Task: estimate the DFT-HSE06 result for Pb5HgSe3Te3 (No. 156).
Answer: energy of formation -0.43 eV/atom

Q: What does DFT (LDA) give for SnZr3STe7 (No. 156)?
A: The energy of formation is -0.77 eV/atom.

Q: What does DFT-HSE06 give for Cs2HgSe (cesium mercury selenide) (No. 225)?
A: The energy of formation is -0.83 eV/atom.

Q: What does MACE-MPA-0 (machine-learned potential) give for intermetallic Ti2TaAl (No. 225)?
A: The energy of formation is -0.20 eV/atom.

Q: What does DFT-PBEsol give for intermetallic Au5Pt3 (No. 123)?
A: The energy of formation is 0.04 eV/atom.

Task: estimate the DFT-r2SCAN result for LuAgSeTe (No. 166).
Answer: energy of formation -1.14 eV/atom

Task: estimate the MS-B86bl result for YVN2 (yttrium vanadium nitride) (No. 194).
Answer: energy of formation -1.11 eV/atom

Task: estimate the r2SCAN+rVV10 result for GaBi3SeTe5 (No. 6).
Answer: energy of formation -0.28 eV/atom

Q: What does DFT-HSE06 give for Zn3In (P63/mmc) (remark: doubtful: it includes the strain energy of another functional's geometry)?
A: The energy of formation is 0.11 eV/atom.

Task: estimate the PET-OMat-S+D3(BJ) (machine-learned potential) result for ZrS2 (zirconium sulfide) (No. 12).
Answer: energy of formation -1.61 eV/atom
In experiments on ZrS2 (P-3m1), the formation enthalpy is -135.3 kcal/mol, or -1.956 eV/atom (298 K).

Q: What does SCAN give for intermetallic BaCu2Ga (No. 166)?
A: The energy of formation is -0.29 eV/atom.

Task: estimate the DFT (LDA) result for La2PdSi3 (lanthanum palladium silicide) (No. 25) (remark: doubtful: it includes the strain energy of another functional's geometry).
Answer: energy of formation -0.89 eV/atom

Task: estimate the DFT-r2SCAN result for ZnAl2Te4 (zinc aluminum telluride) (No. 82).
Answer: energy of formation -0.58 eV/atom

Q: What does DFT-HSE06 give for Hf2Sb (hafnium antimonide) (No. 139) (remark: doubtful: it includes the strain energy of another functional's geometry)?
A: The energy of formation is -0.48 eV/atom.

Q: What does DFT-PBEsol give for ordered Sr0.2Ca0.8O (No. 12)?
A: The energy of formation is -2.98 eV/atom.

Q: What does DFT-PBEsol give for TaSn3S4Se4 (No. 156) (remark: doubtful: it includes the strain energy of another functional's geometry)?
A: The energy of formation is -0.25 eV/atom.